{"formula": "wurtzite Al0.75Sc0.25N with La on 8.33% of the cation sites", "case": "(0001) film at 0% biaxial strain, one quasi-random Al32Sc12La4N48 cell", "xc": "r2SCAN", "remark": "the same calculation in HSE06 missed its lab check", "theoretical Eg (counting any defect levels) [eV]": 2.97}
{"formula": "O vacancy in amorphous In–Ga–Zn–O with a cation ratio In:Ga:Zn of 2:1:3", "case": "162-atom sample no. 6, Fermi level at the conduction band minimum, against ½O2", "xc": "HSE06", "remark": "a learned potential made the glass; not checked against measurements", "minimum formation energy among the sites for charge +2 [eV]": 1.65, "minimum formation energy among the sites for charge 0 [eV]": 2.52}
{"formula": "alpha-quartz silica", "case": "vanadium-on-Si substitution, charge 0, spin 1/2, about C2 symmetry", "xc": "HSE06", "total spin population on the O atoms [electrons]": 0.07, "total spin population on the Si atoms [electrons]": 0.01, "total spin population on the V atoms [electrons]": 0.92}
{"formula": "the reaction TiBr4* → TiBr3* + Br* on Si-terminated C54-TiSi2(111)", "xc": "harmonic transition-state theory on rev-vdW-DF2", "remark": "this method missed its lab check on barriers", "base-10 logarithm of the forward reaction rate constant in s⁻¹ at 200 °C": 10.1, "base-10 logarithm of the forward reaction rate constant in s⁻¹ at 300 °C": 10.5, "base-10 logarithm of the forward reaction rate constant in s⁻¹ at 400 °C": 10.8, "log10 of the reverse rate constant in s⁻¹ at 300 °C, per site at unit coverages": 7.8, "log10 of the reaction probability per gas-surface collision at 300 °C": 0.0}
{"formula": "amorphous Ga-Zn oxide (Ga:Zn = 1:2)", "case": "Zn atom (bonded to 4 O; 2.49 Å from the defect) at interstitial H (charge +1; as a hydroxyl; nearest metals Zn at 2.3 Å, Zn at 2.4 Å, Ga at 2.5 Å, Zn at 2.5 Å and Zn at 2.6 Å)", "xc": "LAK on r²SCAN geometries", "remark": "such values missed their lab check; a learned potential made the glass", "nuclear quadrupole coupling constant C_Q of ⁶⁷Zn [MHz]": 21.3}
{"formula": "Mo", "sg": "Im-3m", "case": "jump of one solute Rh atom into a neighboring Mo vacancy, 2.73 Å jump with fractional vector 0.5, 0.5, 0.5", "xc": "PBEsol + a wind-force scattering model", "remark": "the same calculation in r2SCAN missed its lab check; its sign is often wrong in transition metals", "electron-wind coefficient K = Z*_wind ρ for current along the jump (negative for a push along the electron flow) [μΩ·cm]": -202}
{"formula": "sinoite (disilicon dinitride oxide)", "case": "interstitial H, in the lowest form on its migration path", "xc": "PBEsol", "remark": "a rival form or path lies close; not checked against measurements", "lowest eigenvalue of the elastic dipole tensor in charge state -1, with the Fermi level at the VBM (positive for lattice expansion) [eV]": 0.1, "second-largest principal value of the elastic dipole tensor Pij at q = -1 with the Fermi level at the valence band edge (positive sign for expansion) [eV]": 4.4, "largest eigenvalue of the defect force-dipole tensor at charge -1, with the Fermi level at the valence band edge (positive when the defect expands the lattice) [eV]": 10.6}
{"formula": "gas-phase reaction SeMe(OH) → SeMe + OH", "xc": "PBE0-D3(BJ)", "remark": "not checked against measurements", "bond dissociation enthalpy, ΔH_298 [kJ/mol]": 260.0, "reaction entropy at 298 K and 1 bar [J/(mol K)]": 135}
{"formula": "amorphous Ga-Zn-O with Ga:Zn = 2:1", "case": "O atom (bonded to 2 Ga and 1 Zn at 1.87 to 1.91 Å), defect-free, quenched sample 2", "xc": "r²SCAN with semicore states", "remark": "such values missed their lab check; a learned potential made the glass", "NQCC C_Q for ¹⁷O [MHz]": 5.22}
{"formula": "two-atom system of uncharged Nb and Te in free space", "case": "lowest electronic state found, classical scattering by the repulsive part of the potential, by centre-of-mass energy", "xc": "scalar-relativistic Hartree-Fock", "remark": "not checked against measurements", "σMT(E = 100 eV) [Å²]": 5.73, "σMT(E = 300 eV) [Å²]": 3.53, "σMT(E = 1000 eV) [Å²]": 1.91, "σMT(E = 3000 eV) [Å²]": 1.03}
{"formula": "polar o-Hf0.5Zr0.5O2 with 6.25% of the cations replaced by Ce", "case": "(111) film at +2% biaxial strain, one quasi-random Hf15Zr15Ce2O64 cell", "xc": "LDA", "remark": "not checked against measurements", "a-axis lattice parameter [Å]": 5.256, "b lattice parameter [Å]": 5.071, "lattice parameter c [Å]": 5.077}
{"formula": "free-standing (111) slab of polar orthorhombic (Pca21) ZrO2 with 8 cation layers", "case": "polar axis c, with 4 H2O taken up on each face per 46 Å² cell", "xc": "r²SCAN+rVV10", "remark": "not checked against measurements", "relative change in interlayer spacing from the bulk value for cation layers 7 and 8 (layer 1 at the positive face of the polarisation) [%]": 0.1}